Ac₆IrO₁₂ (#148) by HSE -> calculated electronic band gap 2.1 eV
CaCu₂V₂O₈ (#14), (012) facet by r2SCAN+U -> γ_surf 0.6 J/m²
Mg₂Au₅Al (#55) by r²SCAN -> E_form -0.5 eV/atom
Na2Nb4O11 (Cc) by r²SCAN -> crystal density 4.77 g cm⁻³, formation energy with respect to competing phases 6 meV atom⁻¹, cohesive energy 6.29 eV/atom [measured: Na2Nb4O11 (C2/c): density 4.75 g/cm³ (directly measured density)]
Ca3CoMnO6 (C2/c), (001) surface by r2SCAN+U+rVV10 -> γ_surf 1.6 J/m²
MnSn₂ (#140), (211) facet by r²SCAN -> work function φ 4.2 eV
Nb₂NiP (#11) by r²SCAN (remark: −2.02 eV on another face) -> nitrogen adsorption energy calculated with the r²SCAN functional -2.33 eV
Na2Cu4S3 (C2/m), neutral Cu vacancy by r²SCAN -> total magnetic moment difference (cell with one vacancy minus perfect cell) 0.00 μB
PtZn₄ (#87), (110) facet by r²SCAN -> work function φ 3.6 eV
K2Pb2Ge2O7 (P-3) by r2SCAN+rVV10 -> volume per atom 17 Å3/atom
Ba₄Si₂Te₅Se₃ (#1) by r2SCAN+rVV10 -> volume per atom 34 Å3/atom
Sc₇W₁₂MoO₄₈ (#1) by r²SCAN -> volume per atom 18 Å3/atom